formula	space group	system	functional	remark	result
F_i in a-In-Ga-Zn-O (In:Ga:Zn = 2:1:1)	-	at a site where it rests at charge -1 as a fluoride ion, with F bonded to Ga at 2.10 Å, In at 2.22 Å, Zn at 2.26 Å, Fermi level at the conduction band minimum, against ½F2	DD-PBE0	a learned potential made the glass; not checked against measurements; one site in one model	defect formation energy E^f[X^q] for q = -1 -3.60 eV
bare Cu(111)	-	reaction Hf(NEtMe)4 → C12H31HfN4* + H* (by C-H scission; Hf(NEtMe)4 = tetrakis(ethylmethylamido)hafnium) at a full inhibitor layer of pyridine (bound by pyridine → C5H4N* + ½ H2; 4.7 per nm²), 1.48 nm² cell, gas at 10 Pa	transition-state theory on optB88-vdW//r2SCAN+rVV10	not checked against measurements; a higher saddle may lie on the way; assumes that the H is carried off; the inhibitors move aside, over an unknown barrier; with estimated vibrations	log10 of the site-normalized net reaction rate in s⁻¹ at 150 °C, with competing channels neglected -26.3; log10 of the site-normalized net reaction rate in s⁻¹ at 250 °C, with competing channels neglected -22.1; log10 of the site-normalized net reaction rate in s⁻¹ at 350 °C, with competing channels neglected -19.2
the gas-phase dissociation WH2F4 → WH2F3 + F	-	-	ωB97M-V//ωB97X-D3(BJ)	not checked against measurements	BDE at 0 K 4.78 eV
perovskite-phase SrTiO3 with Zr occupying 1 of the Ti sites in 4 formula units	-	pseudomorphic (001) film on SrMoO3, P1 phase, pseudocubic frame with a ≤ b	r2SCAN+rVV10	this method missed its lab check; for one orientation of the dopants; the cell is polar, so this may be a frozen ferroelectric's response; r2SCAN+rVV10 missed a lab check of how strain shifts anatase's soft mode; omits the quantum motion that keeps real SrTiO3 non-polar	soft-mode frequency along the a axis 97 cm⁻¹; soft phonon frequency for polarization along b 136 cm⁻¹; soft-mode frequency along the c axis 158 cm⁻¹; relative contribution of the soft mode to the lattice dielectric constant along a 0.12; soft-mode share of the b-axis lattice permittivity 0.17; proportion of the ionic dielectric response along c arising from the soft phonon 0.14
interface model 3 of SiO2 on Si(001)	-	Si dangling bond (backed by three Si, a centre of the Pb family) with added H near the interface, at a depth of 0.9 Å in the Si from interface 1	r²SCAN	one site in one model; a lower structure may be missing; the same calculation in HSE06 missed its lab check	binding energy with respect to atomic H (positive = exothermic binding), q = 0 → 0 3.44 eV; binding energy referenced to a single H atom in vacuum (p-type limit with EF at the Si VBM, positive for exothermic binding) 3.44 eV; hydrogen binding energy referenced to the free atom for a Fermi level in the middle of the silicon band gap (positive when bound) 3.44 eV; binding energy referenced to a single H atom in vacuum (n-type limit with EF at the Si CBM, positive for exothermic binding) 3.28 eV
tetragonal (P42/nmc) HfO2 with Gd on 3.12% of the cation sites and Nb on 3.12% of the cation sites	-	stress-free, one quasi-random Hf30GdNbO64 cell	r2SCAN+rVV10	-	effective coordination number of Gd 7.7; mean bond length around Gd 2.324 Å; effective coordination number of Hf 6.6; mean bond length around Hf 2.137 Å; effective coordination number of Nb 4.2; mean bond length around Nb 1.916 Å
the aqueous cleavage of the Ge-H bond of GeH(SiH3)(OH)-H (a cluster model of SiGe) by F⁻	-	3 further explicit waters, etchant at 1 mol/L, associative path	r2SCAN-D4/SMD//B3LYP-D4	this method missed its lab check	G_rel of the reactant complex (RC) at 25 °C, with the infinitely separated reactants set to zero 20.0 kJ/mol; ΔG of the first intermediate (adduct) vs. separated reactants at 25 °C 40.0 kJ/mol; Gibbs free energy of the second intermediate (bond cleaved, new group on the central atom) relative to the separated reactants at 25 °C 127.5 kJ/mol; G_rel of the 3rd TS (H transfer, T = 25 °C, zero at separated reactants) 121.7 kJ/mol; G_rel of the product complex (25 °C, reference: infinitely separated reactants) 20.5 kJ/mol
α-aluminum oxide	R-3c, no. 167	gold interstitial (Au_i), N↑ − N↓ equivalent to 0 μB at q = +3 and 1 μB at q = +2, higher-lying local minimum at q = +2	HSE06	the same atoms are lower as another defect; such values missed their lab check	emission FWHM at 0 K for electron capture in charge state +3 0.67 eV; photoluminescence linewidth at 0 K for recombination of a valence-band hole with the defect in charge state +2 0.61 eV
diamond cubic Si	Fd-3m	C on Si's site next to a vacancy of Si, net spin 1 μB at charge -1 and 0 μB at charge -2	DD-r2SCAN	the spin is unsure; a lower electronic state was found; such values missed their lab check	E_abs for electron photoemission to the conduction band from q = -2 (vertical) 0.40 eV; vertical optical emission energy, defect to valence band, charge -2 before capture 0.75 eV
SiCl2 on Si-precovered Mo(110) (14.3 Si/nm²)	-	periodic surface cell of 1.12 square nanometres	rev-vdW-DF2	the surface itself rearranges; the layer rearranges into a higher form than its reference, and a lower one may exist	q_Bader(ads) -0.24 e; work function change upon adsorption, ΔΦ 0.07 eV; maximum harmonic vibrational wavenumber of the adsorbate 498 cm⁻¹
indium(III) phosphide	F-43m, no. 216	substitutional Ge on the P site at the (111) intrinsic stacking fault, q = -1	r2SCAN (VASP)	not checked against measurements; uncertain by about 0.005 eV from the potential step across the fault	dopant segregation energy at the site closest to the fault plane, taken from the side of the polar fault with the lower dopant energy, negative values meaning segregation is favored 0.028 eV; minimum segregation energy over sites near the planar fault, for the side of the polar fault on which the defect has the lower energy, negative if bound to the fault 0.008 eV
otherwise H-terminated Si(110)	-	reaction Ge2H6(g) → GeH3* + GeH3* (dissociative adsorption) at two bonded surface atoms (bare Ge and bare Ge), 1.25 nm² simulation cell	transition-state theory on RPBE//r2SCAN+rVV10	r2SCAN+rVV10 missed its lab check on barriers	decadic logarithm of the rate per available site in 1/s, from the gas phase over the barrier, at 1 Torr and 400 °C -6.6; decadic logarithm of the rate per available site in 1/s, from the gas phase over the barrier, at 1 Torr and 600 °C -4.7; decadic logarithm of the rate per available site in 1/s, from the gas phase over the barrier, at 1 Torr and 800 °C -3.4; decadic logarithm of the rate per available site in 1/s, from the gas phase over the barrier, at 1 Torr and 1000 °C -2.5